Simulation summary

According to r2SCAN+rVV10 on rev-vdW-DF2 geometries, an ordered monolayer of the carboxylic acid C12H24O2 (R-COOH → RCOO* + ½ H2, R = undecyl) on clean Cu(111) single-crystal surface (5.21 molecules per nm², 2 per cell) (remark: not checked against measurements) has a reaction energy per molecule (from the uncoated surface and the gas, negative if favourable) of -1.70 eV and a work function of the uncoated surface of 4.95 eV. At the r2SCAN+rVV10 on rev-vdW-DF2 geometries level, an ordered monolayer of the thiol C11H24OS (R-SH → RS* + H*, R = 11-hydroxyundecyl, H* on a surface anion) on bare (0001)-oriented α-Al$_{2}$O$_{3}$ substrate (2.56 molecules per nm², 1 per cell) (remark: not checked against measurements) shows a reaction energy per molecule (from the uncoated surface and the gas, negative if favourable) of -2.41 eV. According to optB88-vdW on rev-vdW-DF2 geometries, an ordered monolayer of the carboxylic acid C12H24O3 (R-COOH → RCOO* + H*, R = 11-hydroxyundecyl, H* on a surface anion) on clean monoclinic HfO$_{2}$($\bar{1}$11) (2.29 molecules per nm², 1 per cell) (remark: not checked against measurements) has a reaction energy per molecule (from the uncoated surface and the gas, negative if favourable) of -3.84 eV. At the rev-vdW-DF2 level, an ordered monolayer of the phosphonic acid C6H6F9O3P (R-PO(OH)2 → RPO3H* + H*, R = 1H,1H,2H,2H-perfluorohexyl, H* on a surface anion) on bare Cu2O(111) (2.15 molecules per nm², 2 per cell) (remark: not checked against measurements; a non-stoichiometric surface may be more stable; a proton has passed between the heads, so the equation gives their average form; includes a rearrangement of the surface) shows a reaction energy per molecule (from the uncoated surface and the gas, negative if favourable) of -2.72 eV and a reaction energy per area (from the uncoated surface and the gas, negative if favourable) of -5.9 eV/nm². At the r2SCAN+rVV10 on rev-vdW-DF2 geometries level, an ordered monolayer of the thiol C8H18S (R-SH → RS* + ½ H2, R = octyl) on clean W(110) single-crystal surface (3.54 molecules per nm², 1 per cell) (remark: not checked against measurements) shows a reaction energy per molecule (from the uncoated surface and the gas, negative if favourable) of -3.16 eV and a work function of the uncoated surface of 5.02 eV. At the optB88-vdW on rev-vdW-DF2 geometries level, an ordered monolayer of the phosphonic acid C18H39O3P (R-PO(OH)2 → RPO3H* + ½ H2, R = octadecyl) on clean Mo(110) single-crystal surface (4.09 molecules per nm², 2 per cell) (remark: not checked against measurements) shows a reaction energy per molecule (from the uncoated surface and the gas, negative if favourable) of -4.93 eV. According to BEEF-vdW on rev-vdW-DF2 geometries, an ordered monolayer of the carboxylic acid C7H6O2 (R-COOH → RCOO* + ½ H2, R = phenyl) on bare Ru(0001) (4.54 molecules per nm², 2 per cell) (remark: not checked against measurements) has a reaction energy per molecule (from the uncoated surface and the gas, negative if favourable) of -1.21 eV and a work function of the uncoated surface of 5.23 eV. According to rev-vdW-DF2, an ordered monolayer of the aminosilane C6H17NSi (O-H* + R-SiMe2(NMe2) → O-SiMe2R* + HNMe2, R = ethyl) on α-cristobalite SiO$_{2}$(101) with 4.9 Q³ silanols per nm² (2.45 molecules per nm², 2 per cell) (remark: not checked against measurements) has a reaction energy per molecule (from the uncoated surface and the gas, negative if favourable) of -1.00 eV and a reaction energy per area (from the uncoated surface and the gas, negative if favourable) of -2.5 eV/nm².